First-principles data

We ran DFT-r2SCAN on Fe2Ni5Ga (space group Fmmm) and found that its enthalpy of formation is -0.17 eV atom⁻¹.

When α-calcium zinc phosphate is calculated with DFT-HSE06, the theoretical VBM–CBM gap is 5.89 eV.